* ordered YTa₀.₅Nb₀.₅Si in P-4m2, tetragonal, neutral hydrogen interstitial (Hᵢ), vs. pure elements, 24 atoms/cell: HSE06 (remark: doubtful: it includes the strain energy of another functional's geometry) E_form -1.09 eV
* Ti₂Ni₂Al in P4/mbm, tetragonal, silver replacing nickel (Ag_Ni), 1 out of 12: LDA D(E) averaged from about 0.4 eV below to about 0.4 eV above EF 0.732 states/eV per atom
* rock salt SnAs in Fm-3m, cubic, neutral tin vacancy (V_Sn), supercell size: 32 atoms, chemical potential limit: Sn-rich: r2SCAN (remark: doubtful) E_form 1.19 eV
* La2YSb2 in P4/mbm, neutral Sb vacancy, 30-atom cell, from the pure elements: OFR2 (remark: doubtful: it includes the strain energy of another functional's geometry) E_form 3.96 eV
* Sc3Ru3BP2 in P-62m, (10-10) surface, 22.6 Å film: r2SCAN+SOC work function 3.63 eV
* LuOBr in R-3m, rhombohedral, sheet, layer count 1: rVV10 CBM effective mass 0.94 m₀
* FeIr₂Rh in I4/mmm, tetragonal: LDA (remark: doubtful: it includes the strain energy of another functional's geometry) formation enthalpy 0.00 eV per atom
* VCdI₄, neutral vanadium vacancy (Vac_V) in a sheet, vs. pure elements, 36 atoms/cell: r2SCAN E_form 2.46 eV